Formula & Symmetry & Case & Method & Remark & Result & observed \\
\hline
germanium-I & - & Au_Ge center, most stable configuration of each charge state & r²SCAN & the spin is unsure; one charge would lose its carrier to a band & (+1/0) thermodynamic transition level above the valence band edge -0.01 eV; pressure coefficient of ε(+1/0) − E_V 3 meV/GPa; pressure coefficient of E_C − ε(+1/0) 43 meV/GPa & Ge (Fd-3m): defect level above the valence band = 0.04 eV (for Au, donor) \\
GaAl3P4 & P-43m & W on Ga's site, an ordered alloy & G0W0@r²SCAN + r²SCAN relaxation energies & spin-orbit coupling matters here, and is left out; less sure for a partly filled d or f shell; not converged with the cell's size; not checked against measurements & (0/−1) thermodynamic transition level above the valence band edge 2.40 eV & - \\
Ga3AlP4 & P-43m & Ru on Ga's site, an ordered alloy & r²SCAN with HSE06 band edges & less sure for a partly filled d or f shell & (+1/0) thermodynamic transition level above the valence band edge 0.94 eV; (+1/0) thermodynamic transition level below the conduction band edge 1.35 eV; (0/−1) thermodynamic transition level above the valence band edge 1.53 eV; (0/−1) thermodynamic transition level below the conduction band edge 0.75 eV & - \\
beta-silicon nitride & P6_3/m, No. 176 & (H_i–O_N) defect complex, N sublattice position coordinated by 3 Si atoms, mean separation 1.74 Å, total spin magnetization 1 μB (charge state -1), 0 μB (charge state -2), metastable state of the -1 defect & HSE & one charge is never the lowest (negative U); it has rearranged away from the named sites; the pair isn't bound at some charges & (−1/−2) thermodynamic transition level above the valence band edge 3.90 eV; (−1/−2) thermodynamic transition level below the conduction band edge 1.86 eV & - \\